Calculated properties

We ran r2SCAN+rVV10 on the reaction PCl3 → PCl2* + Cl* on Ge(100)-(2×1):H with one H per dimer atom (1.28 nm² of surface per supercell) (remark: other bonds change too) and found that its length of the new P-Ge bond in the product is 2.36 Å and its length of the new Cl-Ge bond in the product is 2.21 Å.
When the reaction PH2(tBu) → PH2* + tBu* (PH2(tBu) = (tert-butyl)phosphine) on clean p(2×2)-reconstructed Si0.5Ge0.5(100) surface with asymmetric dimers (1.22 nm² of surface per supercell) is calculated with r2SCAN+rVV10 (remark: one random arrangement of the alloy), the length of the new P-Ge bond in the product is 2.36 Å and the length of the new C-Si bond in the product is 1.93 Å.